Calculated properties

At the rev-vdW-DF2 level, the N(CH3)3 + O → CH3N(CH2)CH3 + OH reaction with all species adsorbed on Mo(110) (remark: this method missed its lab check) shows an activation barrier from the separately adsorbed reactants of 1.37 eV.
At the RPBE//rev-vdW-DF2 level, the reaction CH3CO* + O* → CH2CO* + OH* on Ru(0001) (remark: the barrier may be too low, as DFT didn't follow the whole path) shows an activation barrier from the separately adsorbed reactants of 1.52 eV.